DFT results

Crystal  Symmetry  Theory  Result
Y2Ni3GaSi4  P-4m2  r2SCAN  C11 232 GPa; C12 64.3 GPa; C13 112 GPa; C33 202 GPa; C44 81.3 GPa; C66 64.0 GPa
dicesium zinc tetraiodide  Pnma, #62  r2SCAN+rVV10  C11 19.9 GPa; C12 8.5 GPa; C13 8.8 GPa; C22 23.4 GPa; C23 6.2 GPa; C33 18.7 GPa
RbBaNbS₄  P2₁/m, #11  r2SCAN+rVV10  C11 31.3 GPa; C12 10.1 GPa; C13 15.6 GPa; C22 42.1 GPa; C23 8.9 GPa; C33 30.5 GPa
BaHf(BO₃)₂  R3̄, #148  r2SCAN  C15 -12.7 GPa